reaction of HF with Ge(OH)3–OSiH3 (model compound for oxidized SiGe) that cleaves the Ge–O linkage in aqueous solution, 6 additional explicit H₂O, etchant at 1 mol L⁻¹, associative reaction path | ωB97M-V/SMD//B3LYP-D4 (remark: this method missed its lab check) | Gibbs energy of the reactant complex relative to the separated reactants (25 °C) 20.2 kJ/mol | Gibbs energy of the first transition state relative to the separated reactants (Ge-F forms, 25 °C) 36.8 kJ/mol | Gibbs energy of the first intermediate relative to the separated reactants (adduct, 25 °C) 13.9 kJ/mol | Gibbs energy of the second transition state relative to the separated reactants (2 H transfers, 25 °C) 25.8 kJ/mol | Gibbs energy of the second intermediate relative to the separated reactants (adduct, 25 °C) 19.5 kJ/mol | Gibbs energy of the third transition state relative to the separated reactants (Ge-O breaks, 25 °C) 28.5 kJ/mol
water-induced Si–O bond scission in aqueous Si(OH)F2-OSiH3 (a molecular model of SiO2), extra explicit H2O: 2, medium: pure water, mechanism: associative | ωB97M-V/C-PCM//B3LYP-D4 (remark: this method missed its lab check) | Gibbs energy of the reactant complex relative to the separated reactants (25 °C) 13.2 kJ/mol | Gibbs energy of the first transition state relative to the separated reactants (Si-O forms and H transfer, 25 °C) 55.4 kJ/mol | Gibbs energy of the first intermediate relative to the separated reactants (adduct, 25 °C) 45.9 kJ/mol | Gibbs energy of the second transition state relative to the separated reactants (H transfer, 25 °C) 46.1 kJ/mol | Gibbs energy of the second intermediate relative to the separated reactants (adduct, 25 °C) 38.8 kJ/mol | Gibbs energy of the third transition state relative to the separated reactants (Si-O breaks, 25 °C) 42.0 kJ/mol
aqueous-phase scission of the molybdenum–oxygen bond in MoO2(OH)-OMoO2OH (a molecular model for MoO3) by HF, 1 extra explicit water, etchant concentration 1 mol dm⁻³, route on which the metal binds the new group first | r2SCAN-D4/SMD//B3LYP-D4 (remark: this method missed its lab check; includes the metal's uptake of water; the metal may hold too few waters; forms with a further bridge, which can be much lower, were left out) | Gibbs energy of the reactant complex relative to the separated reactants (25 °C) 11.2 kJ/mol | Gibbs energy of the first transition state relative to the separated reactants (Mo-F forms and H transfer, 25 °C) 22.6 kJ/mol | Gibbs energy of the intermediate relative to the separated reactants (with the bond whole and a new group other than water on the metal, 25 °C) -24.5 kJ/mol | Gibbs energy of the product complex relative to the separated reactants (25 °C) 16.8 kJ/mol
the aqueous cleavage of the Ti-O bond of Ti(OH)3-OSi(OH)3 (a cluster model of a silicate of Ti) by HF2⁻, 3 further explicit waters, etchant at 1 mol/L, a path on which the metal first binds the new group | ωB97M-V/SMD//B3LYP-D4 (remark: this method missed its lab check; includes the metal's uptake of water; the metal may hold too few waters; forms with a further bridge, which can be much lower, were left out) | Gibbs energy of the reactant complex relative to the separated reactants (25 °C) -11.5 kJ/mol | Gibbs energy of the first intermediate relative to the separated reactants (with the bond whole and a new group other than water on the metal, 25 °C) -36.6 kJ/mol | Gibbs energy of the second transition state relative to the separated reactants (Ti-F forms, 25 °C) -23.2 kJ/mol | Gibbs energy of the third transition state relative to the separated reactants (H transfer, 25 °C) -29.9 kJ/mol
water-induced Mo–O bond scission in aqueous MoO2(OH)-OMoO2OH (a molecular model of MoO3), hydrolysis in pure water, 4 additional explicit water molecules | r2SCAN-D4/SMD//B3LYP-D4 (remark: this method missed its lab check; includes the metal's uptake of water; the metal may hold too few waters; forms with a further bridge, which can be much lower, were left out) | Gibbs energy of the reactant complex relative to the separated reactants (25 °C) -17.1 kJ/mol | Gibbs energy of the transition state relative to the separated reactants (Mo-O breaks, 25 °C) -0.3 kJ/mol | Gibbs energy of the product complex relative to the separated reactants (25 °C) -0.6 kJ/mol
H3O⁺-mediated In–P bond hydrolysis in In(OH)2(H2O)–PH2 (InP cluster model) in aqueous solution, extra explicit H2O: 6, etchant: 1 mol/L, reaction type: hydrolysis | r2SCAN-D4/SMD//B3LYP-D4 (remark: this method missed its lab check; includes the metal's uptake of water; the metal may hold too few waters) | Gibbs energy of the reactant complex relative to the separated reactants (25 °C) -53.8 kJ/mol | Gibbs energy of the first transition state relative to the separated reactants (H transfer, 25 °C) 18.0 kJ/mol | Gibbs energy of the intermediate relative to the separated reactants (with the bond whole and no new group other than water on the metal, 25 °C) -34.1 kJ/mol | Gibbs energy of the product complex relative to the separated reactants (25 °C) -35.8 kJ/mol
rupture of the In–P bond of In(OH)2(H2O)-PH2 (a molecular model of InP) on attack by acetic acid in water, microsolvated by 3 extra waters, 1 mol/L etchant, metal binds the entering ligand first | ωB97M-V/SMD//B3LYP-D4 (remark: this method missed its lab check; includes the metal's uptake of water; the metal may hold too few waters) | Gibbs energy of the reactant complex relative to the separated reactants (25 °C) -21.3 kJ/mol | Gibbs energy of the first transition state relative to the separated reactants (In-O forms, 25 °C) -7.2 kJ/mol | Gibbs energy of the first intermediate relative to the separated reactants (with the bond whole and a new group other than water on the metal, 25 °C) -35.8 kJ/mol | Gibbs energy of the second transition state relative to the separated reactants (In-O forms, 25 °C) -35.5 kJ/mol | Gibbs energy of the second intermediate relative to the separated reactants (with the bond whole and a new group other than water on the metal, 25 °C) -44.3 kJ/mol | Gibbs energy of the third transition state relative to the separated reactants (H transfer, 25 °C) 53.8 kJ/mol
aqueous cleavage of the Si-O bond of Si(C(CH3)3)(CH3)2-OSiH3 (a cluster model of a silylated oxide or low-k film) by OH⁻, 3 additional explicit H₂O, etchant at 1 mol L⁻¹, associative reaction path | PBE0-D3(BJ)/SMD//B3LYP-D4 (remark: this method missed its lab check) | Gibbs energy of the reactant complex relative to the separated reactants (25 °C) 33.6 kJ/mol | Gibbs energy of the first transition state relative to the separated reactants (Si-O forms, 25 °C) 94.8 kJ/mol | Gibbs energy of the intermediate relative to the separated reactants (adduct, 25 °C) 88.7 kJ/mol | Gibbs energy of the second transition state relative to the separated reactants (Si-O breaks, 25 °C) 99.0 kJ/mol | Gibbs energy of the product complex relative to the separated reactants (25 °C) 4.0 kJ/mol